mBEEF gives FeNi4PdPt2 (P-4m2) (pressurized to 3 GPa) a DOS within ~0.4 eV of E_F of 0.773 states/eV per atom, a spin polarization around the Fermi energy of -59.26 % and a maximum local spin moment of 3.230 μB.
DFT-PBEsol predicts that CrHfNi6 (Pmm2) has a DOS within ~0.4 eV of E_F of 0.974 states/eV per atom and a maximum local spin moment of 1.476 μB.